First-principles data

When BaCdPF (P4/nmm) is calculated with HSE06+D3, the calculated minimum direct band gap is 1.85 eV, the calculated E_gap with SO coupling is 1.82 eV, the ρ is 5.82 g/cm3 and the ΔE vs. competing phases is -8 meV atom⁻¹.
We ran GGA-PBEsol on LaRhGe3 (I4mm) and found that its ρ is 7.87 g/cm3, its ΔE vs. competing phases is -76 meV atom⁻¹ and its Fermi-level density of states is 0.33 per eV per atom.
When SrPd₂Zn₂ (I4/mmm) is calculated with r²SCAN, the G is 22 GPa and the elastic modulus is 61 GPa.
When the AgCu₂PS₄ (120) surface (Pmn2₁) is calculated with r²SCAN, the E_surf is 0.2 J/m^2.
We ran RPBE on the Mn₃Fe₃Ga₂ (112) surface (Pmmm) and found that its RPBE adsorption energy of H is -0.808 eV.
We ran r²SCAN on MgCo2(PO4)2 (P21/c) and found that its G is 38 GPa and its elastic modulus is 100 GPa.
We ran rev-vdW-DF2 on 1T-HfSe2 (P-3m1) and found that its formation enthalpy is -1.3 eV per atom.
When HoBiSe₃ (Pnma) is calculated with r²SCAN+rVV10, the formation enthalpy is -1.3 eV per atom.